- gaseous CuO2, name: copper dioxide: binary-encounter-Bethe (BEB) theory on Hartree-Fock orbitals with an ωB97M-V threshold (remark: not checked against measurements; its ionization threshold is unsure; a ground state's spin is unsure) σ_ion (total, electron impact, 12 eV) 0.0489 Å², σ_ion (total, electron impact, 15 eV) 0.289 Å², σ_ion (total, electron impact, 20 eV) 1.15 Å²